{"compound": "In2TeS4", "space_group": "C2/m", "method": "r2SCAN", "ε_elec from r2SCAN": 7.92}
{"compound": "defect chalcopyrite mercury thiogallate", "method": "r2SCAN", "ε_elec from r2SCAN": 6.06}
{"compound": "SmAlO3 (samarium aluminate)", "space_group": "Pnma", "method": "r2SCAN", "ε_elec from r2SCAN": 4.09}
{"compound": "AlHg2CuS4", "space_group": "I-42m", "method": "r2SCAN", "ε_elec from r2SCAN": 8.07}
{"compound": "BaTi4O9 (barium tetratitanate)", "space_group": "Pmmn", "method": "r2SCAN", "ε_elec from r2SCAN": 5.21}
{"compound": "calcium metagermanate perovskite", "space_group": "Pnma", "method": "r2SCAN", "ε_elec from r2SCAN": 4.05}
{"compound": "MgRb2GeTe4", "space_group": "I-42m", "method": "r2SCAN", "ε_elec from r2SCAN": 5.92}
{"compound": "MgHgZn2S4", "space_group": "I-4", "method": "r2SCAN", "ε_elec from r2SCAN": 5.54}
{"compound": "SnCaBa", "space_group": "Pnma", "method": "r2SCAN", "ε_elec from r2SCAN": 14.16}
{"compound": "GaSr6N5", "space_group": "P63/mcm", "method": "r2SCAN", "ε_elec from r2SCAN": 5.39}
{"compound": "GaMgAgSe3", "space_group": "Cc", "method": "r2SCAN", "ε_elec from r2SCAN": 6.20}
{"compound": "rock-salt potassium bromide", "space_group": "Fm-3m", "measured": "electronic permittivity = 2.3 (square of refractive index)", "method": "r2SCAN", "ε_elec from r2SCAN": 2.48}
{"compound": "Ga2Mg2Se5", "space_group": "P-3m1", "method": "r2SCAN", "ε_elec from r2SCAN": 6.43}
{"compound": "SrNa2Cl4", "space_group": "Cmcm", "method": "r2SCAN", "ε_elec from r2SCAN": 2.60}
{"compound": "GaSiTe", "space_group": "R-3m", "method": "r2SCAN", "ε_elec from r2SCAN": 8.84}
{"compound": "Mg2HgTe3", "space_group": "Imm2", "method": "r2SCAN", "ε_elec from r2SCAN": 6.62}
{"compound": "LiRhGeO4", "space_group": "Imma", "method": "r2SCAN", "ε_elec from r2SCAN": 4.55}
{"compound": "stannite CuZn2GaSe4", "space_group": "I-42m", "method": "r2SCAN", "ε_elec from r2SCAN": 7.67}
{"compound": "SrSiO3 (strontium metasilicate)", "space_group": "P-1", "method": "r2SCAN", "ε_elec from r2SCAN": 2.73}
{"compound": "Ba3WO6 (tribarium tungstate)", "space_group": "Fm-3m", "method": "r2SCAN", "ε_elec from r2SCAN": 4.18}
{"compound": "YAlSe3", "space_group": "Pm", "method": "r2SCAN", "ε_elec from r2SCAN": 5.38}
{"compound": "AlTl2F5", "space_group": "P4/mmm", "method": "r2SCAN", "ε_elec from r2SCAN": 2.68}
{"compound": "β-hafnium molybdate", "space_group": "C2/c", "method": "r2SCAN", "ε_elec from r2SCAN": 4.47}
{"compound": "clinopyroxene calcium magnesium metasilicate", "method": "r2SCAN", "ε_elec from r2SCAN": 2.85}
{"compound": "hexagonal lanthanum oxide", "measured": "electronic permittivity = 4 (refractive index squared)", "method": "r2SCAN", "ε_elec from r2SCAN": 4.45}
{"compound": "SnZrTe4", "space_group": "Cmc21", "method": "r2SCAN", "ε_elec from r2SCAN": 11.45}
{"compound": "CdMgSi2P4", "space_group": "I-4", "method": "r2SCAN", "ε_elec from r2SCAN": 8.64}
{"compound": "Sr4TeSe3", "space_group": "R3m", "method": "r2SCAN", "ε_elec from r2SCAN": 3.57}
{"compound": "skutterudite Ge3Ir2S3", "method": "r2SCAN", "ε_elec from r2SCAN": 11.99}
{"compound": "BeZnS2", "space_group": "R3m", "method": "r2SCAN", "ε_elec from r2SCAN": 5.19}
{"compound": "GaNa3S3", "space_group": "P21/c", "method": "r2SCAN", "ε_elec from r2SCAN": 3.67}
{"compound": "BaGeTeO6", "space_group": "P312", "method": "r2SCAN", "ε_elec from r2SCAN": 3.24}